DFT results

1. α-cristobalite SiO2(101) with 4.9 ≡Si-OH per nm² (one OH per surface Si bearing it), etch step (*O)2(*S)SiF + HCl(g) → (*O)(*S)SiClF + *OH (HCl breaking the Si-O back bond; S in place of one of the site's O neighbours), 1.63 nm² cell: transition-state theory on r2SCAN+rVV10 (remark: this method missed its lab check on barriers) base-10 logarithm of the forward rate per unoccupied site in s⁻¹, from the gas at 1 Torr, 25 °C -18.6, base-10 logarithm of the forward rate per unoccupied site in s⁻¹, from the gas at 1 Torr, 250 °C -9.6, base-10 logarithm of the forward rate per unoccupied site in s⁻¹, from the gas at 1 Torr, 600 °C -4.7, log10 of the rate constant (s⁻¹) from the adsorbed state at 25 °C -13.8, log10 of the rate constant (s⁻¹) from the adsorbed state at 250 °C -2.7, log10 of the rate constant (s⁻¹) from the adsorbed state at 600 °C 3.2
2. Si(111):OH (one OH bound to each first-layer Si), etch step (*Si)3Si(OH) + HBr(g) → (*Si)3SiBr + H2O(g) (HBr replacing OH), 1.15 nm² cell: transition-state theory on RPBE//r2SCAN+rVV10 (remark: r2SCAN+rVV10 missed its lab check on barriers; a higher saddle may lie on the way; the saddle covers only a later part of the step) log10 of the forward rate per vacant site (s⁻¹) from the gas at a reactant partial pressure of 1 Torr and 25 °C -13.4, log10 of the forward rate per vacant site (s⁻¹) from the gas at a reactant partial pressure of 1 Torr and 250 °C -7.1, log10 of the forward rate per vacant site (s⁻¹) from the gas at a reactant partial pressure of 1 Torr and 600 °C -3.7